LiPt3 (space group Cmmm); DFT-r2SCAN; density 17.07 g/cm³; energy above competing phases -45 meV/atom; cohesive energy 5.13 eV/atom; states at Fermi level 0.62 per eV per atom
Ba2CaO3 (space group P-3m1); DFT-r2SCAN; depth of the self-trapped hole's level 1.33 eV; hole self-trapping energy 0.50 eV
HfInLiSe6Te (space group C2); r2SCAN+rVV10; energy of formation -0.83 eV/atom
Cu2In3Mn2 (space group Pnma); DFT-r2SCAN; volume 18.3 Å³/atom